DFT results

cuprous telluride (C2/m), neutral Te vacancy defect (Vac_Te), simulation box of 24 atoms / optB88-vdW / density of electronic states g(E) within roughly 0.4 eV on either side of the Fermi level 0.283 states/eV per atom
MnGe2 (I4/mcm), Sb on the Ge site (Sb_Ge), 1 out of 16 / r2SCAN / density of electronic states g(E) within roughly 0.4 eV on either side of the Fermi level 0.438 states/eV per atom / electron spin polarization in an energy window around E_F -21.35 % / total spin magnetic moment of the cell 15.37 μB / maximum local spin moment 2.300 μB
SrAu11Cu (P-1), neutral Au vacancy (next to 12 Au, 1 Cu and 1 Sr), 26-atom cell / r2SCAN (remark: doubtful) / density of electronic states g(E) within roughly 0.4 eV on either side of the Fermi level 0.237 states/eV per atom
Y2RhPd (P4/mmm) / PBEsol / density of electronic states g(E) within roughly 0.4 eV on either side of the Fermi level 0.564 states/eV per atom
CaYIr4 (F-43m) / vdW-DF3-opt2 / density of electronic states g(E) within roughly 0.4 eV on either side of the Fermi level 0.791 states/eV per atom
Ta3As (P1), neutral C interstitial, 32-atom cell / r2SCAN / density of electronic states g(E) within roughly 0.4 eV on either side of the Fermi level 0.516 states/eV per atom
Sr6Rh2Ag (P-31m), Pd on the Rh site (Pd_Rh), Pd doping level: 16.7% / r2SCAN / density of electronic states g(E) within roughly 0.4 eV on either side of the Fermi level 0.553 states/eV per atom
Zr5Ga3O (P63/mcm), Hf on the Zr site (Hf_Zr) (17-fold site), 1 out of 20 / PBEsol / density of electronic states g(E) within roughly 0.4 eV on either side of the Fermi level 0.618 states/eV per atom
Pt4Ni3 (R3) / r2SCAN+rVV10 / density of electronic states g(E) within roughly 0.4 eV on either side of the Fermi level 1.019 states/eV per atom / electron spin polarization in an energy window around E_F -52.00 % / maximum local spin moment 0.991 μB
La2Ru3RhGe4 (P-4m2), neutral La vacancy defect (Vac_La), simulation box of 30 atoms / HSEsol / density of electronic states g(E) within roughly 0.4 eV on either side of the Fermi level 0.360 states/eV per atom
Ta12Ag2Ir13 (Fmm2), middle dopant–dopant configuration / HSE06 / density of electronic states g(E) within roughly 0.4 eV on either side of the Fermi level 0.525 states/eV per atom
Y3AuAl3Si2 (P31m), neutral interstitial Si (Si_i), simulation box of 27 atoms / r2SCAN / density of electronic states g(E) within roughly 0.4 eV on either side of the Fermi level 0.381 states/eV per atom
Nb8As3P5 (Cmm2), neutral P vacancy defect (Vac_P) (site 2 of 3), simulation box of 32 atoms / PBEsol / density of electronic states g(E) within roughly 0.4 eV on either side of the Fermi level 0.396 states/eV per atom
Pt12HfIn7 (P3m1), middle dopant–dopant configuration / r2SCAN-L / density of electronic states g(E) within roughly 0.4 eV on either side of the Fermi level 0.251 states/eV per atom
HfTiSSe3 (C2/m) / rVV10 / density of electronic states g(E) within roughly 0.4 eV on either side of the Fermi level 0.270 states/eV per atom
Zr2PdSb3 (P-4m2), neutral Sb vacancy defect (Vac_Sb) (5-fold site), simulation box of 24 atoms / PBEsol / density of electronic states g(E) within roughly 0.4 eV on either side of the Fermi level 0.601 states/eV per atom
CrB-type niobium monoboride (Cmcm) / AM05 / density of electronic states g(E) within roughly 0.4 eV on either side of the Fermi level 0.249 states/eV per atom
La3Sc2Ge3 (P63/mcm), neutral Ge-on-Sc antisite, 32-atom cell / rev-vdW-DF2 / density of electronic states g(E) within roughly 0.4 eV on either side of the Fermi level 0.858 states/eV per atom
Fe13Ge3 (Pm-3m) / HSE06 / density of electronic states g(E) within roughly 0.4 eV on either side of the Fermi level 0.338 states/eV per atom / electron spin polarization in an energy window around E_F -31.35 % / maximum local spin moment 3.116 μB
CaRh2Ge2 (P4/nmm) / PBEsol / density of electronic states g(E) within roughly 0.4 eV on either side of the Fermi level 0.471 states/eV per atom
ZrNbNiP (P21/m), neutral Ni-on-Zr antisite defect (Ni_Zr), simulation box of 32 atoms / r2SCAN / density of electronic states g(E) within roughly 0.4 eV on either side of the Fermi level 0.678 states/eV per atom
NiAs-type SnCu / vdW-DF3-opt1 / density of electronic states g(E) within roughly 0.4 eV on either side of the Fermi level 0.337 states/eV per atom
MgAuSb (I-4m2), neutral Mg vacancy defect (Vac_Mg), -2% biaxial strain in the (001) plane, 24-atom supercell / HSE12 / density of electronic states g(E) within roughly 0.4 eV on either side of the Fermi level 0.135 states/eV per atom
BiGaSnTe (R3m), neutral Ga-on-Bi antisite defect (Ga_Bi), simulation box of 28 atoms / rVV10 / density of electronic states g(E) within roughly 0.4 eV on either side of the Fermi level 0.207 states/eV per atom